DFT results

At the r2SCAN level, a (100)-oriented surface of Co$_2$Dy$_4$Mg$_3$ in P2/m, #10 shows a surface energy σ of 0.93 J/m2. At the r2SCAN level, a (111)-oriented surface of Sb$_2$SnTi$_5$ in I4/mcm, #140 shows a surface energy σ of 1.27 J/m2.